compound & space group & system & theory & remark & electron effective mass m* [m0] \\
\hline
Mo4Se3S5 & Cm & -1.2% biaxial strain in the (100) plane & DFT-LDA & doubtful & 0.56 \\
In$_2$Hf$_2$O$_7$ & Fd$\bar{3}$m & at 6 GPa & DFT (PBEsol) & doubtful: the gap is so narrow that the bands may be inverted & 0.18 \\